Relaxed structures from a DFT study of the reaction AlH3(N(CH3)3)* → AlH3* + N(CH3)3* on Al-terminated RuAl(100) precovered with 1.9 PF3 per nm²

They can include metastable forms and reference structures, such as a clean host or a free molecule. Learned potentials proposed many of the starting structures, and made any amorphous part.

A slab (Al48F6P2Ru36), relaxed in rev-vdW-DF2 with the first 48 atoms held:
92
Lattice="10.7907 0 0 -4.1503 9.9606 0 0 0 27.5" pbc="T T F"
Al 0 0 6
Al 4.15 0.83 6
Al 8.3 1.66 6
Al 1.66 2.49 6
Al 5.81 3.32 6
Al -0.83 4.15 6
Al 3.32 4.98 6
Al 7.471 5.81 6
Al 0.83 6.64 6
Al 4.98 7.471 6
Al -1.66 8.3 6
Al 2.49 9.131 6
Ru 2.075 0.415 7.496
Ru 6.225 1.245 7.496
Ru -0.415 2.075 7.496
Ru 3.735 2.905 7.496
Ru 7.886 3.735 7.496
Ru 1.245 4.565 7.496
Ru 5.395 5.395 7.496
Ru -1.245 6.225 7.496
Ru 2.905 7.056 7.496
Ru 7.055 7.886 7.496
Ru 0.415 8.716 7.496
Ru 4.565 9.546 7.496
Al 0 0 8.993
Al 4.15 0.83 8.993
Al 8.3 1.66 8.993
Al 1.66 2.49 8.993
Al 5.81 3.32 8.993
Al -0.83 4.15 8.993
Al 3.32 4.98 8.993
Al 7.471 5.81 8.993
Al 0.83 6.64 8.993
Al 4.98 7.471 8.993
Al -1.66 8.3 8.993
Al 2.49 9.131 8.993
Ru 2.075 0.415 10.489
Ru 6.225 1.245 10.489
Ru -0.415 2.075 10.489
Ru 3.735 2.905 10.489
Ru 7.886 3.735 10.489
Ru 1.245 4.565 10.489
Ru 5.395 5.395 10.489
Ru -1.245 6.225 10.489
Ru 2.905 7.056 10.489
Ru 7.055 7.886 10.489
Ru 0.415 8.716 10.489
Ru 4.565 9.546 10.489
Al 4.165 0.848 11.987
Al 8.289 1.675 11.979
Al 1.672 2.503 11.988
Al 5.799 3.296 12.001
Al -0.819 4.174 12.001
Al 3.308 4.967 11.987
Al 7.482 5.796 11.979
Al 0.815 6.623 11.987
Al 4.973 7.483 11.976
Al -1.659 8.301 11.973
Al 2.489 9.13 11.973
Al -4.143 9.948 11.976
Ru 2.07 0.435 13.517
Ru -0.409 2.084 13.454
Ru 7.885 3.735 13.547
Ru 5.389 5.386 13.454
Ru 2.91 7.035 13.517
Ru 7.048 7.853 13.506
Ru 0.415 8.716 13.519
Ru 4.573 9.578 13.506
Ru 6.262 1.246 13.559
Ru 3.701 2.921 13.584
Ru 1.279 4.55 13.584
Ru -1.282 6.224 13.559
Al 4.147 0.836 14.79
Al 0.833 6.635 14.79
Al 4.964 7.539 14.848
Al -1.685 8.309 14.782
Al 2.516 9.122 14.783
Al 6.657 9.891 14.85
Al 8.415 1.686 14.932
Al 5.828 3.26 14.907
Al -0.848 4.21 14.905
Al 7.355 5.784 14.932
Al 1.556 2.465 14.976
Al 3.424 5.005 14.976
F 0.036 0.053 16.65
F 5.769 3.345 16.686
F -0.789 4.12 16.687
F 4.943 7.412 16.65
P -0.362 2.044 16.78
P 5.338 5.432 16.781
F -0.26 2.03 18.395
F 5.23 5.449 18.396
